Crystal & Case & Functional & Remark & Result \\
\hline
Si(NH₂)(OH)₂-N(SiH₃)₂ + H₃O⁺ acid hydrolysis reaction in water (Si–N cleavage, silicon nitride cluster model) & with 3 extra explicit water molecules and 1 M etchant, via an associative route & LC-ωPBE-D3(BJ)/SMD//B3LYP-D4 & this method missed its lab check; the change with temperature is unreliable; ωB97M-V's Si-N barriers are far below those from measured etch rates & log10 of the Eyring rate constant per bond (s⁻¹) at 80 °C and 1 M etchant 7.0; log10 of the Eyring rate constant per bond (s⁻¹) at 160 °C and 1 M etchant 5.8 \\
reaction Ni(iPr-amd)* → Ni* + iPr-amd* on Ni/Si-terminated NiSi(111) & iPr-amd: N,N'-diisopropylacetamidinate & r2SCAN+rVV10//rev-vdW-DF2 & this method puts whole depositions too far uphill & reaction energy for separately adsorbed reactants and products -0.13 eV \\
amorphous 2:1:3 indium-gallium-zinc oxide & Ga atom (bonded to 4 O; 3.21 Å from the defect) at an O vacancy holding two H (charge 0; as two H on metals; the missing O was bonded to 1 In, 1 Ga and 2 Zn; nearest metals Ga at 1.9 Å, Zn at 2.1 Å, Zn at 2.1 Å, In at 2.4 Å and Zn at 3.3 Å) & HSE06 on r2SCAN geometries & such values missed their lab check; a learned potential made the glass & ⁷¹Ga QCC (C_Q) 10.2 MHz \\
amorphous Si₄₀O₇₀ (SiOₓ, x = 1.75) & reaction Si-O + HF → Si-F + H-O of one molecule with one Si-O bond, one bond chosen as representative, 1.62 Å long, coordination 4 O at the attacked Si and 2 Si at the leaving O, angle at that O 125° & r2SCAN+rVV10 & this method missed its lab check on reaction energies; the glass is a bond-switching model; the attacked bond doesn't fully break & G(products) − G(reactants) at 25 °C with each gas at 1 bar 0.77 eV; G(products) − G(reactants) at 400 °C with each gas at 1 bar 1.34 eV; G(products) − G(reactants) at 900 °C with each gas at 1 bar 2.08 eV \\